Au3Al in Immm by HSE (remark: doubtful: it includes the strain energy of another functional's geometry) → energy of formation -0.24 eV/atom
Ta₆GaSi in P-6m2 by AM05 (remark: doubtful: it includes the strain energy of another functional's geometry) → energy of formation -0.07 eV/atom